DFT results

According to PBEsol, triclinic Hg$_{3}$Rb$_{2}$S$_{8}$Ti$_{2}$ (space group P$\bar{1}$, #2) has a bulk modulus of 18 GPa.

According to PBEsol, tetragonal ordered NaIn$_{0.5}$Al$_{0.5}$Se$_{2}$ (space group I$\bar{4}$, #82) has a bulk modulus of 26 GPa.

At the PET-OMat-S (machine-learned potential) level, Nb5WCo4 (space group P4/mmm) (remark: doubtful: it relaxed to a cell whose proportions differ from the given one's by over 8%) shows a bulk modulus of 176 GPa.

At the MACE-MPA-0 (machine-learned potential) level, monoclinic Re$_{5}$Sc (space group C2/m, #12) shows a bulk modulus of 325 GPa.

At the SevenNet-0 (machine-learned potential) level, monoclinic Li$_{2}$SnTe$_{3}$ (space group Cm, #8) (Cm site ordering) shows a bulk modulus of 18 GPa.

At the SevenNet-0 (machine-learned potential) level, LiNbO3-type ZnSnO3 (space group R3c) shows a bulk modulus of 169 GPa.

According to PBEsol, cubic FeKO$_{3}$ (space group Pm$\bar{3}$m, #221) has a bulk modulus of 132 GPa.

According to PBEsol, hexagonal As$_{2}$Ca$_{3}$ (space group P6$_{3}$/mmc, #194) has a bulk modulus of 38 GPa.